When Al4FeNd in Pmma, no. 51 is calculated with r2SCAN meta-GGA, the shear modulus μ is 64 GPa and the Young modulus is 155 GPa.

We ran r2SCAN meta-GGA on GaZnMn6N2 in Fm-3m, no. 225 and found that its mass per unit volume is 6.73 g/cc, its energy above the lowest-energy combination of other phases is 1 meV atom⁻¹, its cohesion energy is 3.71 eV atom⁻¹ and its density of states at the Fermi level is 0.38 per eV per atom.

When NaCuO in I4/mmm is calculated with r2SCAN meta-GGA, the ε_elec from r2SCAN is 4.35.

We ran r²SCAN+rVV10 on ZnPtSeO6 in P-31c and found that its mass per unit volume is 7.73 g/cc and its cohesion energy is 3.96 eV atom⁻¹.

When FeSr2H6 in Fm-3m, no. 225 is calculated with r²SCANh, the theoretical electronic band gap is 3.11 eV.

We ran r2SCAN meta-GGA on Al8Cr4Sm in I4/mmm, no. 139 and found that its shear modulus μ is 86 GPa and its Young modulus is 199 GPa.

We ran r2SCAN meta-GGA on IrAc in Cmcm, no. 63 and found that its shear modulus μ is 24 GPa and its Young modulus is 65 GPa.

We ran r2SCAN meta-GGA on the (12-30) surface plane of Ga4Co2Er3 in P-6, no. 174 and found that its surface energy γ is 1.51 J/m2.